First-principles data

When Zn₄RhMn (No. 71) is calculated with DFT (r2SCAN), the Zn-site Vzz is 3.85 ×10²¹ V/m², the ηQ(Zn) is 0.16, the magnitude of CQ(Zn) is 11.3 MHz and the highest-frequency Zn NQR line is 3.39 MHz.
We ran DFT (r2SCAN) on BiPd₁₅Sc₄ (No. 123) and found that its Bi-site Vzz is 9.94 ×10²¹ V/m², its ηQ(Bi) is 0.00, its magnitude of CQ(Bi) is 101 MHz and its highest-frequency Bi NQR line is 16.9 MHz.
When Al₂Co₃Si₃O₁₂ garnet is calculated with r²SCAN+U, the Co-site Vzz is -2.61 ×10²¹ V/m², the ηQ(Co) is 0.12, the magnitude of CQ(Co) is 26.5 MHz, the highest-frequency Co NQR line is 5.67 MHz, the Al-site Vzz is 0.27 ×10²¹ V/m² and the ηQ(Al) is 0.00.
When RhCuS₂ (No. 166) is calculated with DFT (r2SCAN), the S-site Vzz is -0.092 ×10²¹ V/m², the ηQ(S) is 0.00, the magnitude of CQ(S) is 0.154 MHz and the highest-frequency S NQR line is 0.077 MHz.
When PdRuLa₂C (No. 123) is calculated with DFT (r2SCAN), the C-site Vzz is -3.72 ×10²¹ V/m² and the ηQ(C) is 0.00.
We ran r²SCAN+rVV10 on C2H9N9O (P-1) and found that its O-site Vzz is 13.5 ×10²¹ V/m², its ηQ(O) is 0.54, its magnitude of CQ(O) is 8.37 MHz and its highest-frequency O NQR line is 2.39 MHz.
When Cu₂YBa₂TlO₇ (No. 123) is calculated with r²SCAN+U, the Y-site Vzz is -2.02 ×10²¹ V/m², the ηQ(Y) is 0.00, the Cu-site Vzz is -6.21 ×10²¹ V/m², the ηQ(Cu) is 0.00, the magnitude of CQ(Cu) is 33.0 MHz and the highest-frequency Cu NQR line is 16.5 MHz.
We ran DFT (r2SCAN) on Fe₆LaSi₆ (No. 191) and found that its La-site Vzz is -3.94 ×10²¹ V/m², its ηQ(La) is 0.00, its magnitude of CQ(La) is 19.6 MHz, its highest-frequency La NQR line is 4.21 MHz, its Fe-site Vzz is -2.78 ×10²¹ V/m² and its ηQ(Fe) is 0.98.
When CoZnAs₂O₇ (No. 14) is calculated with r²SCAN+U, the Zn-site Vzz is -3.10 ×10²¹ V/m², the ηQ(Zn) is 0.44, the magnitude of CQ(Zn) is 9.16 MHz, the highest-frequency Zn NQR line is 2.65 MHz, the Co-site Vzz is -8.48 ×10²¹ V/m² and the ηQ(Co) is 0.66.
We ran r²SCAN+rVV10 on UAgKTe₃ (No. 63) and found that its K-site Vzz is 0.091 ×10²¹ V/m², its ηQ(K) is 0.96, its magnitude of CQ(K) is 0.133 MHz, its highest-frequency K NQR line is 0.076 MHz, its Ag-site Vzz is -1.68 ×10²¹ V/m² and its ηQ(Ag) is 0.20.
We ran r²SCAN+rVV10 on C₆H₁₄CuN₂O₆ (No. 4) and found that its Cu-site Vzz is -8.86 ×10²¹ V/m², its ηQ(Cu) is 0.15, its magnitude of CQ(Cu) is 47.1 MHz and its highest-frequency Cu NQR line is 23.7 MHz.
When Sn₄RhNi (No. 140) is calculated with DFT (r2SCAN), the Sn-site Vzz is -6.62 ×10²¹ V/m² and the ηQ(Sn) is 0.59.
We ran r²SCAN+rVV10 on Bi₂CdCs₄ (No. 166) and found that its Cd-site Vzz is -26.7 ×10²¹ V/m², its ηQ(Cd) is 0.00, its Bi-site Vzz is 40.7 ×10²¹ V/m², its ηQ(Bi) is 0.00, its magnitude of CQ(Bi) is 415 MHz and its highest-frequency Bi NQR line is 69.2 MHz.
When PtPd₄Ti (No. 12) is calculated with DFT (r2SCAN), the Ti-site Vzz is -0.76 ×10²¹ V/m², the ηQ(Ti) is 0.22, the magnitude of CQ(Ti) is 4.52 MHz and the highest-frequency Ti NQR line is 0.965 MHz.
We ran DFT (r2SCAN) on PdScP (No. 62) and found that its Sc-site Vzz is 0.83 ×10²¹ V/m², its ηQ(Sc) is 0.77, its magnitude of CQ(Sc) is 4.42 MHz, its highest-frequency Sc NQR line is 0.888 MHz, its P-site Vzz is 3.99 ×10²¹ V/m² and its ηQ(P) is 0.26.
When K₃Sb₂Cl₉ (No. 164) is calculated with r²SCAN+rVV10, the Sb-site Vzz is -4.76 ×10²¹ V/m², the ηQ(Sb) is 0.00, the magnitude of CQ(Sb) is 62.5 MHz and the highest-frequency Sb NQR line is 18.8 MHz.
When Ga₂Au₃La (No. 12) is calculated with DFT (r2SCAN), the La-site Vzz is 5.04 ×10²¹ V/m², the ηQ(La) is 0.20, the magnitude of CQ(La) is 25.1 MHz and the highest-frequency La NQR line is 5.36 MHz.
When Al₃Ni₉C (No. 123) is calculated with DFT (r2SCAN), the C-site Vzz is 0.25 ×10²¹ V/m² and the ηQ(C) is 0.00.
We ran r²SCAN+rVV10 on ZrGaInBr₆ (No. 163) and found that its In-site Vzz is 0.95 ×10²¹ V/m², its ηQ(In) is 0.00, its magnitude of CQ(In) is 17.8 MHz, its highest-frequency In NQR line is 2.96 MHz, its Ga-site Vzz is 0.70 ×10²¹ V/m² and its ηQ(Ga) is 0.00.
We ran DFT (r2SCAN) on Zn₃Pd (No. 139) and found that its Pd-site Vzz is -4.30 ×10²¹ V/m², its ηQ(Pd) is 0.00, its magnitude of CQ(Pd) is 68.7 MHz and its highest-frequency Pd NQR line is 20.6 MHz.
When TiTl₂I₅Br (No. 107) is calculated with r²SCAN+rVV10, the Tl-site Vzz is 2.26 ×10²¹ V/m², the ηQ(Tl) is 0.32, the Ti-site Vzz is -2.83 ×10²¹ V/m², the ηQ(Ti) is 0.00, the magnitude of CQ(Ti) is 16.9 MHz and the highest-frequency Ti NQR line is 3.62 MHz.
When ZrKRbF₆ (No. 163) is calculated with DFT (r2SCAN), the F-site Vzz is 2.11 ×10²¹ V/m² and the ηQ(F) is 0.23.
When BaTiO3 (P63/mmc) is calculated with DFT (r2SCAN), the Ti-site Vzz is -1.11 ×10²¹ V/m², the ηQ(Ti) is 0.00, the magnitude of CQ(Ti) is 6.64 MHz and the highest-frequency Ti NQR line is 1.42 MHz.
We ran DFT (r2SCAN) on CsYB₄H₁₆ (No. 88) and found that its Cs-site Vzz is -2.77 ×10²¹ V/m², its ηQ(Cs) is 0.00, its magnitude of CQ(Cs) is 0.230 MHz, its highest-frequency Cs NQR line is 0.049 MHz, its Y-site Vzz is 2.12 ×10²¹ V/m² and its ηQ(Y) is 0.00.